{"compound": "Hg3As2BrCl", "space_group": "P1", "method": "rVV10", "formation energy [eV atom⁻¹]": -0.30}
{"compound": "YAuS2", "space_group": "R-3m", "method": "LDA", "formation energy [eV atom⁻¹]": -1.35}